amorphous indium gallium zinc oxide with an atomic ratio of In:Ga:Zn = 1:2:1, In atom (neighbours O at 2.09, 2.15, 2.21 and 2.32 Å; nearest metal Zn at 2.86 Å; 1.78 Å from the defect) with the most spin in its sphere at an O vacancy with one H 3.4 Å away (charge 0; as H on metal; the missing O was bonded to 1 In, 2 Ga and 1 Zn; the metals nearest to the vacant site are In at 1.8 Å, Zn at 2.0 Å, Ga at 2.5 Å, Ga at 3.2 Å and Ga at 3.3 Å)
functional: HSE06 on r2SCAN geometries
remark: not checked against measurements; a learned potential made the glass; this method's Ga and In couplings were 30 to 70% too small in two measured radicals; the isotropic part lacks core polarization; this form is never the stable one in HSE06
isotropic ¹¹⁵In hyperfine coupling: 5349 MHz
principal ¹¹⁵In hyperfine value (smallest in size): 5234 MHz
principal ¹¹⁵In hyperfine value (middle in size): 5237 MHz
principal ¹¹⁵In hyperfine value (largest in size): 5576 MHz

amorphous indium gallium zinc oxide with an atomic ratio of In:Ga:Zn = 4:2:3, In atom (neighbours O at 2.06, 2.11, 2.16, 2.18 and 2.26 Å; nearest metal In at 3.15 Å; 5.34 Å from the defect) at an O vacancy holding one H (charge 0; as H on metal; the missing O was bonded to 2 In and 1 Zn; nearest metals Zn at 1.8 Å, In at 1.8 Å, In at 3.3 Å, Ga at 3.5 Å and In at 3.5 Å)
functional: LAK on r2SCAN geometries
remark: not checked against measurements; a learned potential made the glass; it may ionize in a larger cell; the isotropic part lacks core polarization; this form is never the stable one in HSE06
isotropic ¹¹⁵In hyperfine coupling: 62.8 MHz
principal ¹¹⁵In hyperfine value (smallest in size): 61.2 MHz
principal ¹¹⁵In hyperfine value (middle in size): 61.4 MHz
principal ¹¹⁵In hyperfine value (largest in size): 65.9 MHz

amorphous indium gallium zinc oxide with an atomic ratio of In:Ga:Zn = 1:3:6, In atom (neighbours O at 2.06, 2.12, 2.14, 2.21 and 2.28 Å; nearest metal Ga at 3.01 Å; 2.59 Å from the defect) at an O vacancy holding one H (charge 0; as H on metal; the missing O was bonded to 3 In and 1 Zn; nearest metals Zn at 2.3 Å, In at 2.3 Å, In at 2.3 Å, In at 2.6 Å and In at 3.0 Å)
functional: LAK on r2SCAN geometries
remark: not checked against measurements; a learned potential made the glass; it may ionize in a larger cell; the isotropic part lacks core polarization; this form is never the stable one in HSE06
isotropic ¹¹⁵In hyperfine coupling: 357 MHz
principal ¹¹⁵In hyperfine value (smallest in size): 352 MHz
principal ¹¹⁵In hyperfine value (middle in size): 354 MHz
principal ¹¹⁵In hyperfine value (largest in size): 366 MHz

amorphous InGaZnO$_4$, In atom (neighbours O at 2.13, 2.18, 2.20 and 2.33 Å; nearest metal Zn at 3.07 Å; 2.33 Å from the defect) with the most spin in its sphere at an O vacancy with one H 2.5 Å away (charge 0; as H on metal; the missing O was bonded to 2 In and 2 Zn; the metals nearest to the vacant site are In at 2.3 Å, Zn at 2.4 Å, Zn at 2.4 Å, In at 2.8 Å and Zn at 2.9 Å)
functional: HSE06 on r2SCAN geometries
remark: not checked against measurements; a learned potential made the glass; it may ionize in a larger cell; this method's Ga and In couplings were 30 to 70% too small in two measured radicals; the isotropic part lacks core polarization; this form is never the stable one in HSE06
isotropic ¹¹⁵In hyperfine coupling: 5976 MHz
principal ¹¹⁵In hyperfine value (smallest in size): 5938 MHz
principal ¹¹⁵In hyperfine value (middle in size): 5945 MHz
principal ¹¹⁵In hyperfine value (largest in size): 6044 MHz

In-Ga-O in the amorphous phase (In:Ga at. ratio 1:5), metal with the most spin at an O vacancy (charge +1)
functional: HSE06 on r2SCAN geometries
remark: not checked against measurements; a learned potential made the glass; this method's Ga and In couplings were 30 to 70% too small in two measured radicals; the isotropic part lacks core polarization; such forms are almost never the stable ones; some sites may ionize in a larger cell
isotropic ¹¹⁵In hyperfine coupling (mean over 5 sites where that is In): 3934 MHz
isotropic ¹¹⁵In hyperfine coupling (lowest of 5 sites where that is In): 2086 MHz
isotropic ¹¹⁵In hyperfine coupling (highest of 5 sites where that is In): 6966 MHz
scatter (1σ) of the isotropic ¹¹⁵In hyperfine coupling (over 5 sites where that is In): 1848 MHz

amorphous indium gallium zinc oxide with an atomic ratio of In:Ga:Zn = 5:1:6, In atom (neighbours O at 2.05, 2.05 and 2.14 Å; nearest metal Zn at 3.34 Å; 1.96 Å from the defect) with the most spin in its sphere at an O vacancy with one H 2.7 Å away (charge 0; as H on metal; the missing O was bonded to 2 In and 2 Zn; the metals nearest to the vacant site are In at 2.0 Å, Zn at 2.0 Å, In at 2.2 Å, Zn at 2.7 Å and Ga at 3.6 Å)
functional: HSE06 on r2SCAN geometries
remark: not checked against measurements; a learned potential made the glass; this method's Ga and In couplings were 30 to 70% too small in two measured radicals; the isotropic part lacks core polarization; this form is never the stable one in HSE06
isotropic ¹¹⁵In hyperfine coupling: 4842 MHz
principal ¹¹⁵In hyperfine value (smallest in size): 4720 MHz
principal ¹¹⁵In hyperfine value (middle in size): 4723 MHz
principal ¹¹⁵In hyperfine value (largest in size): 5084 MHz

amorphous indium gallium zinc oxide with an atomic ratio of In:Ga:Zn = 3:1:1, In atom (neighbours O at 2.11, 2.12, 2.15 and 2.16 Å; nearest metal Zn at 3.27 Å; 2.12 Å from the defect) with the most spin in its sphere at an O vacancy holding one H (charge 0; as H on metal; the missing O was bonded to 3 In; nearest metals In at 2.0 Å, In at 2.1 Å, In at 2.1 Å, Ga at 3.5 Å and In at 3.8 Å)
functional: LAK on r2SCAN geometries
remark: not checked against measurements; a learned potential made the glass; it may ionize in a larger cell; the isotropic part lacks core polarization; this form is never the stable one in HSE06
isotropic ¹¹⁵In hyperfine coupling: 4924 MHz
principal ¹¹⁵In hyperfine value (smallest in size): 4841 MHz
principal ¹¹⁵In hyperfine value (middle in size): 4852 MHz
principal ¹¹⁵In hyperfine value (largest in size): 5078 MHz

amorphous indium gallium zinc oxide with an atomic ratio of In:Ga:Zn = 2:1:2, In atom (neighbours O at 2.03, 2.13, 2.19 and 2.22 Å; H at 1.84 Å; nearest metal Zn at 3.12 Å; 1.84 Å from the defect) at an O vacancy holding one H (charge 0; as H on metal; the missing O was bonded to 2 In and 1 Zn; nearest metals Zn at 1.8 Å, In at 2.2 Å, In at 2.3 Å, Zn at 2.9 Å and Ga at 3.5 Å)
functional: LAK on r2SCAN geometries
remark: not checked against measurements; a learned potential made the glass; it may ionize in a larger cell; the isotropic part lacks core polarization; this form is never the stable one in HSE06
isotropic ¹¹⁵In hyperfine coupling: 729 MHz
principal ¹¹⁵In hyperfine value (smallest in size): 705 MHz
principal ¹¹⁵In hyperfine value (middle in size): 706 MHz
principal ¹¹⁵In hyperfine value (largest in size): 775 MHz

amorphous In-Ga-Zn oxide (In:Ga:Zn = 5:1:3), In atom (neighbours O at 2.15, 2.16, 2.16, 2.19 and 2.21 Å; nearest metal In at 3.25 Å; 4.23 Å from the defect) at an O vacancy holding one H (charge 0; as H on metal; the missing O was bonded to 2 In and 2 Zn; nearest metals Zn at 2.0 Å, In at 2.1 Å, In at 2.1 Å, Zn at 3.2 Å and Zn at 3.5 Å)
functional: r2SCAN
remark: not checked against measurements; a learned potential made the glass; it may ionize in a larger cell; this method's Ga and In couplings were 30 to 70% too small in two measured radicals; the isotropic part lacks core polarization; this form is never the stable one in HSE06
isotropic ¹¹⁵In hyperfine coupling: 57.7 MHz
principal ¹¹⁵In hyperfine value (smallest in size): 57.4 MHz
principal ¹¹⁵In hyperfine value (middle in size): 57.6 MHz
principal ¹¹⁵In hyperfine value (largest in size): 58.1 MHz

In-Zn-O in the amorphous phase (In:Zn at. ratio 1:2), In atom (neighbours O at 2.05, 2.11, 2.13, 2.22 and 2.24 Å; nearest metal Zn at 3.06 Å; 4.64 Å from the defect) at an O vacancy with one H 2.7 Å away (charge 0; as H on metal; the missing O was bonded to 1 In and 3 Zn; the metals nearest to the vacant site are Zn at 1.8 Å, Zn at 1.9 Å, Zn at 1.9 Å, In at 2.6 Å and In at 2.9 Å)
functional: r2SCAN
remark: not checked against measurements; a learned potential made the glass; it may ionize in a larger cell; this method's Ga and In couplings were 30 to 70% too small in two measured radicals; the isotropic part lacks core polarization; this form is never the stable one in HSE06
isotropic ¹¹⁵In hyperfine coupling: 114 MHz
principal ¹¹⁵In hyperfine value (smallest in size): 113 MHz
principal ¹¹⁵In hyperfine value (middle in size): 114 MHz
principal ¹¹⁵In hyperfine value (largest in size): 116 MHz

amorphous In-Ga-Zn oxide (In:Ga:Zn = 2:3:1), In atom (neighbours O at 2.08, 2.10, 2.10, 2.20, 2.25 and 2.26 Å; nearest metal Ga at 2.99 Å; 6.74 Å from the defect) at an O vacancy holding one H (charge 0; as H on metal; the missing O was bonded to 1 In, 2 Ga and 1 Zn; nearest metals Ga at 1.8 Å, Ga at 2.2 Å, In at 2.4 Å, Zn at 2.9 Å and Ga at 3.6 Å)
functional: LAK on r2SCAN geometries
remark: not checked against measurements; a learned potential made the glass; it may ionize in a larger cell; the isotropic part lacks core polarization; this form is never the stable one in HSE06
isotropic ¹¹⁵In hyperfine coupling: 146 MHz
principal ¹¹⁵In hyperfine value (smallest in size): 144 MHz
principal ¹¹⁵In hyperfine value (middle in size): 144 MHz
principal ¹¹⁵In hyperfine value (largest in size): 150 MHz

amorphous In-Zn oxide (In:Zn = 2:1), In atom (neighbours O at 1.99, 2.07 and 2.10 Å; nearest metal In at 2.99 Å; 2.8 Å from the defect) at an O vacancy holding one H (charge 0; as H on metal; the missing O was bonded to 3 In; nearest metals In at 2.1 Å, In at 2.2 Å, In at 2.8 Å, In at 2.9 Å and In at 3.5 Å)
functional: LAK on r2SCAN geometries
remark: not checked against measurements; a learned potential made the glass; the structure isn't a minimum in HSE06; the isotropic part lacks core polarization; this form is never the stable one in HSE06
isotropic ¹¹⁵In hyperfine coupling: 1685 MHz
principal ¹¹⁵In hyperfine value (smallest in size): 1610 MHz
principal ¹¹⁵In hyperfine value (middle in size): 1614 MHz
principal ¹¹⁵In hyperfine value (largest in size): 1831 MHz